| Formula | Symmetry | Case | Functional | Cell volume per atom [Å^3/atom] |
|---|---|---|---|---|
| trigonal HgGe3C2 | #156 | - | SG4 | 16.3 |
| trigonal Pt2ZnGe2 | #164 | at 8 gigapascals | PET-MAD-S 1.6 (machine-learned potential) | 16.0 |